Calculations on tetragonal SRO327 with r²SCAN yield an elongation of the Wulff polyhedron of 1, a flatness of the Wulff polyhedron of 1.36, an area fraction of the dominant facet family in the Wulff shape of 40 %, a ⟨γ⟩_Wulff of 0.981 J/m², a formation energy of a 5-nanometer particle of -2.117 eV/atom and a Wadell sphericity of the Wulff polyhedron of 0.88. With r2SCAN+rVV10, we obtain for InBa₃Se₄Cl in I4/mcm, No. 140 an elongation of the Wulff polyhedron of 1.14, a flatness of the Wulff polyhedron of 1, an area fraction of the dominant facet family in the Wulff shape of 42 %, a ⟨γ⟩_Wulff of 0.57 J/m², a formation energy of a 5-nanometer particle of -1.926 eV/atom and a Wadell sphericity of the Wulff polyhedron of 0.95. Calculations on RuBi₃O₇ in C222₁, No. 20 with r2SCAN+rVV10 yield an elongation of the Wulff polyhedron of 1.006, a flatness of the Wulff polyhedron of 1.07, an area fraction of the dominant facet family in the Wulff shape of 30 %, a ⟨γ⟩_Wulff of 0.83 J/m², a formation energy of a 5-nanometer particle of -1.203 eV/atom and a Wadell sphericity of the Wulff polyhedron of 0.95. With r²SCAN, we obtain for TiSrGeO₅ in P2₁/c, No. 14 an elongation of the Wulff polyhedron of 1, a flatness of the Wulff polyhedron of 1.76, an area fraction of the dominant facet family in the Wulff shape of 31 %, a ⟨γ⟩_Wulff of 0.92 J/m², a formation energy of a 5-nanometer particle of -2.757 eV/atom and a Wadell sphericity of the Wulff polyhedron of 0.876. Calculations on Ta₂Bi₄O₁₁ in P1̄, No. 2 with r²SCAN yield an elongation of the Wulff polyhedron of 1.04, a flatness of the Wulff polyhedron of 1.2, an area fraction of the dominant facet family in the Wulff shape of 26 %, a ⟨γ⟩_Wulff of 0.57 J/m², a formation energy of a 5-nanometer particle of -2.029 eV/atom and a Wadell sphericity of the Wulff polyhedron of 0.90. With r²SCAN, we obtain for C15 Co₂Zr in Fd3̄m, No. 227 an elongation of the Wulff polyhedron of 1, a flatness of the Wulff polyhedron of 1, a ⟨γ⟩_Wulff of 2.344 J/m², a formation energy of a 5-nanometer particle of 0.034 eV/atom and a Wadell sphericity of the Wulff polyhedron of 0.99. Calculations on Hf₃Si in P4₂/n, No. 86 with r²SCAN yield an elongation of the Wulff polyhedron of 1, a flatness of the Wulff polyhedron of 1.01, an area fraction of the dominant facet family in the Wulff shape of 21 %, a ⟨γ⟩_Wulff of 2.131 J/m², a formation energy of a 5-nanometer particle of -0.228 eV/atom and a Wadell sphericity of the Wulff polyhedron of 0.97. Calculations on Ca4IrO6 in R-3c with r²SCAN yield an elongation of the Wulff polyhedron of 1.528, a flatness of the Wulff polyhedron of 1, an area fraction of the dominant facet family in the Wulff shape of 50 %, a ⟨γ⟩_Wulff of 1.14 J/m², a formation energy of a 5-nanometer particle of -2.479 eV/atom and a Wadell sphericity of the Wulff polyhedron of 0.93. With r²SCAN, we obtain for Al₃VSc₂ in R3̄m, No. 166 an elongation of the Wulff polyhedron of 1.12, a flatness of the Wulff polyhedron of 1, an area fraction of the dominant facet family in the Wulff shape of 43 %, a ⟨γ⟩_Wulff of 1.68 J/m², a formation energy of a 5-nanometer particle of -0.235 eV/atom and a Wadell sphericity of the Wulff polyhedron of 0.97. Calculations on IrMo₅V₆ in Immm, No. 71 with r²SCAN yield an elongation of the Wulff polyhedron of 1.02, a flatness of the Wulff polyhedron of 1.01, a ⟨γ⟩_Wulff of 3.12 J/m², a formation energy of a 5-nanometer particle of 0.076 eV/atom and a Wadell sphericity of the Wulff polyhedron of 0.95. With r²SCAN, we obtain for W₄Nb in C2/m, No. 12 an elongation of the Wulff polyhedron of 1.01, a flatness of the Wulff polyhedron of 1.01, an area fraction of the dominant facet family in the Wulff shape of 23.1 %, a ⟨γ⟩_Wulff of 3.39 J/m², a formation energy of a 5-nanometer particle of 0.388 eV/atom and a Wadell sphericity of the Wulff polyhedron of 0.95. With r²SCAN, we obtain for beta-dirubidium carbonate (remark: with most of the surface rearranged) an elongation of the Wulff polyhedron of 1.11, a flatness of the Wulff polyhedron of 1.07, a ⟨γ⟩_Wulff of 0.284 J/m², a formation energy of a 5-nanometer particle of -1.837 eV/atom and a Wadell sphericity of the Wulff polyhedron of 0.92. With r²SCAN, we obtain for Ni₃BaSi₂ in P6₃/mmc, No. 194 an elongation of the Wulff polyhedron of 1, a flatness of the Wulff polyhedron of 1.13, an area fraction of the dominant facet family in the Wulff shape of 24 %, a ⟨γ⟩_Wulff of 1.154 J/m², a formation energy of a 5-nanometer particle of -0.342 eV/atom and a Wadell sphericity of the Wulff polyhedron of 0.96. With r²SCAN, we obtain for ordered Hf₀.₅Zr₀.₅Ru in Fm3̄m, No. 225 an elongation of the Wulff polyhedron of 1, a flatness of the Wulff polyhedron of 1, an area fraction of the dominant facet family in the Wulff shape of 50 %, a ⟨γ⟩_Wulff of 2.48 J/m², a formation energy of a 5-nanometer particle of -0.463 eV/atom and a Wadell sphericity of the Wulff polyhedron of 0.97. With r²SCAN, we obtain for Zr₁₅N₁₆ in P1̄, No. 2 an elongation of the Wulff polyhedron of 1.01, a flatness of the Wulff polyhedron of 1.02, an area fraction of the dominant facet family in the Wulff shape of 34 %, a ⟨γ⟩_Wulff of 1.543 J/m², a formation energy of a 5-nanometer particle of -1.736 eV/atom and a Wadell sphericity of the Wulff polyhedron of 0.81. Calculations on Ru₂Eu₅O₁₂ in C2/m, No. 12 with r²SCAN yield an elongation of the Wulff polyhedron of 1.17, a flatness of the Wulff polyhedron of 1.1, an area fraction of the dominant facet family in the Wulff shape of 43 %, a ⟨γ⟩_Wulff of 1.08 J/m², a formation energy of a 5-nanometer particle of -2.412 eV/atom and a Wadell sphericity of the Wulff polyhedron of 0.90. Calculations on Zn₂K₃HF₆ in I4/mmm, No. 139 with r²SCAN yield an elongation of the Wulff polyhedron of 1, a flatness of the Wulff polyhedron of 1.52, an area fraction of the dominant facet family in the Wulff shape of 41 %, a ⟨γ⟩_Wulff of 0.34 J/m², a formation energy of a 5-nanometer particle of -2.446 eV/atom and a Wadell sphericity of the Wulff polyhedron of 0.876. Calculations on SnPtSc in P6̄2c, No. 190 with r2SCAN+rVV10 yield an elongation of the Wulff polyhedron of 1, a flatness of the Wulff polyhedron of 1.19, a ⟨γ⟩_Wulff of 1.47 J/m², a formation energy of a 5-nanometer particle of -0.873 eV/atom and a Wadell sphericity of the Wulff polyhedron of 0.95. Calculations on SnZn₂SiP₄ in I4̄, No. 82 with r2SCAN+rVV10 yield an elongation of the Wulff polyhedron of 1.08, a flatness of the Wulff polyhedron of 1, an area fraction of the dominant facet family in the Wulff shape of 34 %, a ⟨γ⟩_Wulff of 1.09 J/m², a formation energy of a 5-nanometer particle of -0.149 eV/atom and a Wadell sphericity of the Wulff polyhedron of 0.96. Calculations on L12 ZrAl3 in Pm-3m with r²SCAN yield an elongation of the Wulff polyhedron of 1, a flatness of the Wulff polyhedron of 1, an area fraction of the dominant facet family in the Wulff shape of 94 %, a ⟨γ⟩_Wulff of 1.126 J/m², a formation energy of a 5-nanometer particle of -0.337 eV/atom and a Wadell sphericity of the Wulff polyhedron of 0.87. Calculations on ReTa in Cmmm, No. 65 with r²SCAN yield an elongation of the Wulff polyhedron of 1.02, a flatness of the Wulff polyhedron of 1.082, an area fraction of the dominant facet family in the Wulff shape of 30 %, a ⟨γ⟩_Wulff of 3.24 J/m², a formation energy of a 5-nanometer particle of 0.153 eV/atom and a Wadell sphericity of the Wulff polyhedron of 0.96. With r²SCAN, we obtain for Rh₄Sc₃Si₄ in Immm, No. 71 an elongation of the Wulff polyhedron of 1.1, a flatness of the Wulff polyhedron of 1.01, an area fraction of the dominant facet family in the Wulff shape of 48 %, a ⟨γ⟩_Wulff of 1.766 J/m², a formation energy of a 5-nanometer particle of -0.868 eV/atom and a Wadell sphericity of the Wulff polyhedron of 0.94. With r²SCAN, we obtain for Ga₂Co₂₁B₆ in Fm3̄m, No. 225 an elongation of the Wulff polyhedron of 1, a flatness of the Wulff polyhedron of 1, a ⟨γ⟩_Wulff of 2.33 J/m², a formation energy of a 5-nanometer particle of 0.064 eV/atom and a Wadell sphericity of the Wulff polyhedron of 0.96. Calculations on In₃Y₆O in Cmc2₁, No. 36 with r²SCAN yield an elongation of the Wulff polyhedron of 1.02, a flatness of the Wulff polyhedron of 1.06, a ⟨γ⟩_Wulff of 1.002 J/m², a formation energy of a 5-nanometer particle of -0.775 eV/atom and a Wadell sphericity of the Wulff polyhedron of 0.98. Calculations on Sn₇Ti₃O₂₀ in Cmmm, No. 65 with r²SCAN yield an elongation of the Wulff polyhedron of 1.343, a flatness of the Wulff polyhedron of 1.06, an area fraction of the dominant facet family in the Wulff shape of 37 %, a ⟨γ⟩_Wulff of 1.27 J/m², a formation energy of a 5-nanometer particle of -2.154 eV/atom and a Wadell sphericity of the Wulff polyhedron of 0.90. Calculations on BaSiSe₃ in C2/m, No. 12 with r2SCAN+rVV10 yield an elongation of the Wulff polyhedron of 1.06, a flatness of the Wulff polyhedron of 1.606, an area fraction of the dominant facet family in the Wulff shape of 31 %, a ⟨γ⟩_Wulff of 0.35 J/m², a formation energy of a 5-nanometer particle of -1.246 eV/atom and a Wadell sphericity of the Wulff polyhedron of 0.88. Calculations on YCa in R3̄m, No. 166 with r2SCAN+rVV10 yield an elongation of the Wulff polyhedron of 1, a flatness of the Wulff polyhedron of 1.16, an area fraction of the dominant facet family in the Wulff shape of 36 %, a ⟨γ⟩_Wulff of 0.757 J/m², a formation energy of a 5-nanometer particle of 0.273 eV/atom and a Wadell sphericity of the Wulff polyhedron of 0.93. Calculations on PdBa₃NaO₆ in R3̄c, No. 167 with r²SCAN yield an elongation of the Wulff polyhedron of 1.06, a flatness of the Wulff polyhedron of 1, an area fraction of the dominant facet family in the Wulff shape of 45 %, a ⟨γ⟩_Wulff of 0.863 J/m², a formation energy of a 5-nanometer particle of -1.947 eV/atom and a Wadell sphericity of the Wulff polyhedron of 0.95. Calculations on BaAgO2 in P4/mmm with r²SCAN yield an elongation of the Wulff polyhedron of 1, a flatness of the Wulff polyhedron of 1.087, an area fraction of the dominant facet family in the Wulff shape of 43 %, a ⟨γ⟩_Wulff of 0.80 J/m², a formation energy of a 5-nanometer particle of -1.516 eV/atom and a Wadell sphericity of the Wulff polyhedron of 0.96. With r2SCAN+rVV10, we obtain for Ta4C3 in R3m an elongation of the Wulff polyhedron of 1.03, a flatness of the Wulff polyhedron of 1, an area fraction of the dominant facet family in the Wulff shape of 35 %, a ⟨γ⟩_Wulff of 3.09 J/m², a formation energy of a 5-nanometer particle of -0.381 eV/atom and a Wadell sphericity of the Wulff polyhedron of 0.94. With r²SCAN, we obtain for Sn₂Cu₂Ba in P4/nmm, No. 129 an elongation of the Wulff polyhedron of 1.02, a flatness of the Wulff polyhedron of 1, an area fraction of the dominant facet family in the Wulff shape of 24 %, a ⟨γ⟩_Wulff of 0.74 J/m², a formation energy of a 5-nanometer particle of -0.218 eV/atom and a Wadell sphericity of the Wulff polyhedron of 0.97. Calculations on Ba7Sn(BO3)6 in R-3 with r²SCAN yield an elongation of the Wulff polyhedron of 1.07, a flatness of the Wulff polyhedron of 1, an area fraction of the dominant facet family in the Wulff shape of 42 %, a ⟨γ⟩_Wulff of 0.78 J/m², a formation energy of a 5-nanometer particle of -2.822 eV/atom and a Wadell sphericity of the Wulff polyhedron of 0.931.